Computed values

| Compound | Space group | System | Method | Remark | Result |
|---|---|---|---|---|---|
| monoclinic ZrO2 | P21/c | C on O's site, charge -1, spin 1/2, on the O site with 4 Zr at a mean 2.21 Å, about C1 symmetry, nucleus: Zr with 6 O at 2.10 to 2.25 Å and 1 C at 2.24 Å, 2.24 Å from the atom with the most spin | DD-PBE0 on HSE06 geometries | this charge is never the stable one; the isotropic part lacks core polarization | ⁹¹Zr anisotropic hyperfine coupling constant b (A∥ = a + 2b) 0.52 MHz |
| gaseous RuF5⁻ | - | quintet, anion of: ruthenium pentafluoride | r²SCAN-D4//ωB97X-D3(BJ) | the singlet is spin-contaminated, so the true gap may differ much; a ground state's spin is unsure | E(singlet) − E(quintet) 0.67 eV |
| diamond cubic Si | - | C–Au complex (C_Si–Au_Si), charge 0, spin 1/2, about Cs symmetry, nucleus: Si with 3 Si at 2.34 to 2.40 Å and 1 Au at 2.47 Å, 3.75 Å from the atom with the most spin, mean of 2 alike | DD-PBE0 on HSE06 geometries | - | spin density integrated over the atom's Voronoi cell 0.059 electrons |
| one Ti atom on suspended single-layer 1H-WS2 with two vertically aligned S vacancies, one per face | - | - | r²SCAN+rVV10 | this method missed its lab check | E_bind at the most favourable binding site, free-atom reference, positive when bound 4.42 eV; energy at the top of the pass-through barrier, relative to the atom far from the sheet -0.04 eV; most favourable site energy per Ti atom relative to bulk Ti 0.46 eV; transition-state energy of through-layer migration, bulk titanium as reference 4.83 eV; ΔE_min (ref. adatom on pristine sheet) -2.54 eV; transition-state energy for passing through the sheet, relative to an adatom on the pristine sheet 1.83 eV |